DFT-PBEsol gives a 4-atom Au cluster on β-Si3N4(10-10) with 4.5 NH2 and 4.5 NH per nm² (lowest form found, unreacted with the surface) (remark: the same calculation in r2SCAN+rVV10 missed its lab check; may include a change of the surface itself) an Eb/n relative to isolated adatoms (positive = attractive) of 1.45 eV, an adatom detachment energy (one atom, final state an isolated adatom) of 2.12 eV, a formation energy per atom relative to the bulk metal of 1.07 eV, a binding energy per atom relative to free atoms (positive = bound) of 2.67 eV and a binding energy relative to separate adsorbed clusters of 2 and 2 atoms (positive if bound) of 0.08 eV.
r2SCAN+rVV10 gives a 6-atom Fe cluster on α-cristobalite SiO2(101) with 4.9 single silanols per nm² (lowest form found, unreacted with the surface) (remark: this method missed its lab check; may include a change of the surface itself; rests on an intact structure that is metastable against reacting with the surface) an Eb/n relative to isolated adatoms (positive = attractive) of 1.86 eV, an adatom detachment energy (one atom, final state an isolated adatom) of 2.85 eV, a formation energy per atom relative to the bulk metal of 2.22 eV, a binding energy per atom relative to free atoms (positive = bound) of 2.67 eV, a binding energy relative to separate adsorbed clusters of 4 and 2 atoms (positive if bound) of 4.35 eV and a binding energy relative to separate adsorbed clusters of 3 and 3 atoms (positive if bound) of 4.70 eV.